DFT results

With rev-vdW-DF2, we obtain for ordered Mg$_{0.5}$Zn$_{0.5}$Cl$_2$ (space group No. 115) (-1% [110] uniaxial strain) a volume per atom of 24.9 Å^3/atom.

With GGA-PBE, we obtain for Li$_2$PbO$_3$ (space group No. 15) a volume per atom of 11.4 Å^3/atom.

Calculations on In$_2$GaBi$_3$ (space group No. 44) with GGA-PBEsol yield a compression modulus of 38 GPa.

Calculations on ordered CdS$_{0.25}$Se$_{0.5}$Te$_{0.25}$ (space group No. 6) ((001) in-plane biaxial strain of -2%) with r²SCAN yield a maximum first-shell Se–neighbour separation r$_{max}$ of 2.692 Å and a strain perpendicular to the (001) plane of 2.234 %.

Calculations on the hafnium niobium oxide HfNbO4 (space group P-4m2, #115) with GGA-PBE yield a volume per atom of 11.0 Å^3/atom.

Calculations on ordered AlIn$_{0.5}$Ga$_{0.5}$O$_3$ (space group No. 164) (+2.25% [0001] uniaxial strain) with LDA yield an electron band mass of 0.29 m_0.

With GGA-PBE, we obtain for L12 Fe$_3$Pt (space group No. 221) ((001) in-plane biaxial strain of +1%) a lowest optical-branch frequency at the BZ center (negative for an imaginary mode) of 125.4 cm⁻¹.

With HSE06@PBE, we obtain for spinel ZnGa2O4 (space group Fd-3m) (+3% uniaxial strain along [111]) a calculated band gap of 4.09 eV.